{"compound": "gaseous AsH2Et", "system": "name: ethylarsine", "method": "G0W0@ωB97X-D3(BJ)//ωB97X-D3(BJ)", "remark": "not checked against measurements", "BE of occupied level 9 (levels counted from the highest, degeneracies grouped) [eV]": 21.1, "BE of occupied level 10 (levels counted from the highest, degeneracies grouped) [eV]": 24.5}